DFT results

Crystal & System & Theory & Remark & Result \\
\hline
the reaction HCHO* → CH2* + O* on Ru(0001) precovered with 0.6 cymene per nm² & 1.59 nm² cell, cymene: p-cymene & harmonic transition-state theory on RPBE//rev-vdW-DF2 & - & log10 of the rate constant of the forward reaction in s⁻¹ at 200 °C 4.2; log10 of the rate constant of the forward reaction in s⁻¹ at 300 °C 5.8; log10 of the rate constant of the forward reaction in s⁻¹ at 400 °C 7.0; log10 of the reverse rate coefficient in s⁻¹ per surface site at 300 °C, for unit coverages of the reacting species -4.2 \\
the reaction Ir(MeCp)(cod)* → Ir(MeCp)* + cod* on Ir(111) precovered with 5.6 NH per nm² & 1.61 nm² cell, cod: 1,5-cyclooctadiene & harmonic transition-state theory on RPBE//rev-vdW-DF2 & the layer has a lower arrangement that the search missed; the search may have missed a lower arrangement of the layer; the path may rise further; only an estimate, as no saddle converged; may be too fast, as any rise to the separated fragments isn't counted; the reactant is unbound in this method, so this means little & log10 of the rate constant of the forward reaction in s⁻¹ at 200 °C -12.6; log10 of the rate constant of the forward reaction in s⁻¹ at 300 °C -8.0; log10 of the rate constant of the forward reaction in s⁻¹ at 400 °C -4.7 \\
reaction Rh(acac)(cod)* + O* → Rh(acac)* + cyclo[CH(O)CH2CH2CHCHCH2CH2CH]* on Rh(111) precovered with 5.1 O per nm² & 1.57 nm² cell, acac: acetylacetonate, cod: 1,5-cyclooctadiene & harmonic transition-state theory on optB88-vdW//rev-vdW-DF2 & the same calculation in rev-vdW-DF2 missed its lab check on clean surfaces' barriers; the barrier may be far too high, as the path may not begin at the reactant's lowest pose; the path may rise further; only an estimate, as no saddle converged; may be too fast, as any rise to the separated fragments isn't counted & log10 of the forward rate constant in s⁻¹ at 200 °C, per site at unit coverages -18.5; log10 of the forward rate constant in s⁻¹ at 300 °C, per site at unit coverages -13.0; log10 of the forward rate constant in s⁻¹ at 400 °C, per site at unit coverages -9.2 \\
aluminum-assisted abstraction MoCl$_4$* + Al* → MoCl$_3$* + AlCl* on Mo(321) precovered with 5.4 Al per nm² & supercell area of 1.11 nm² & harmonic transition-state theory on optB88-vdW//rev-vdW-DF2 & the same calculation in rev-vdW-DF2 missed its lab check on clean surfaces' barriers; it may split as it lands; only an estimate, as no saddle converged; may be too fast, as any rise to the separated fragments isn't counted & log10 of the forward rate constant in s⁻¹ at 200 °C, per site at unit coverages 6.2; log10 of the forward rate constant in s⁻¹ at 300 °C, per site at unit coverages 7.4; log10 of the forward rate constant in s⁻¹ at 400 °C, per site at unit coverages 8.3 \\
the reaction Al(N(CH3)2)2(Cp)* → Al(N(CH3)2)2* + (Cp)* on Al/Cu-terminated θ-CuAl2(101) & - & harmonic transition-state theory on rev-vdW-DF2 & this method missed its lab check on barriers; the surface itself rearranges; the saddle has no imaginary mode on a rigid slab & log10 of the rate constant of the forward reaction in s⁻¹ at 200 °C 10.0; log10 of the rate constant of the forward reaction in s⁻¹ at 300 °C 10.6; log10 of the rate constant of the forward reaction in s⁻¹ at 400 °C 11.0 \\
the reaction Ti(CH3)2Cp2* → Ti(CH2)(CH3)Cp2* + H* on Si-terminated C54-TiSi2(111) precovered with 5.5 I per nm² & 1.82 nm² cell & harmonic transition-state theory on rev-vdW-DF2 & this method missed its lab check on clean surfaces' barriers; the surface itself rearranges; the layer rearranges into a higher form than its reference, and a lower one may exist; may be too fast, as any rise to the separated fragments isn't counted & log10 of the rate constant of the forward reaction in s⁻¹ at 200 °C -2.0; log10 of the rate constant of the forward reaction in s⁻¹ at 300 °C 0.4; log10 of the rate constant of the forward reaction in s⁻¹ at 400 °C 2.1 \\
reaction Ni(CH2CHCH2)(Cp)* → Ni(cyclo[CCHCHCHCH])(CH2CHCH2)* + H* on Al/Ni-terminated NiAl(110) precovered with 5.3 CH3 per nm² & supercell area of 0.94 nm² & harmonic transition-state theory on rev-vdW-DF2 & this method missed its lab check on clean surfaces' barriers; may be too fast, as any rise to the separated fragments isn't counted & log10 of the rate constant of the forward reaction in s⁻¹ at 200 °C 3.4; log10 of the rate constant of the forward reaction in s⁻¹ at 300 °C 5.0; log10 of the rate constant of the forward reaction in s⁻¹ at 400 °C 6.1; log₁₀ of the reaction probability per gas-surface collision at 300 °C, without blocking by the layer -6.5 \\
the reaction Hf(CpH)* → Hf* + CpH* on Hf/N-terminated HfN(100) & - & harmonic transition-state theory on r2SCAN+rVV10//rev-vdW-DF2 & the same calculation in rev-vdW-DF2 missed its lab check on barriers; DFT didn't follow the whole path & log10 of the rate constant of the forward reaction in s⁻¹ at 200 °C -13.4; log10 of the rate constant of the forward reaction in s⁻¹ at 300 °C -9.0; log10 of the rate constant of the forward reaction in s⁻¹ at 400 °C -5.9; log10 of the reverse rate coefficient in s⁻¹ per surface site at 300 °C, for unit coverages of the reacting species -1.4 \\
reaction MoH2Cp2* → MoHCp2* + H* on Si-terminated tetragonal MoSi2(112) precovered with 3.6 N(CH3)2 per nm² & supercell area of 1.65 nm² & harmonic transition-state theory on rev-vdW-DF2 & this method missed its lab check on clean surfaces' barriers; may be too fast, as any rise to the separated fragments isn't counted & log10 of the rate constant of the forward reaction in s⁻¹ at 200 °C 5.4; log10 of the rate constant of the forward reaction in s⁻¹ at 300 °C 6.7; log10 of the rate constant of the forward reaction in s⁻¹ at 400 °C 7.6 \\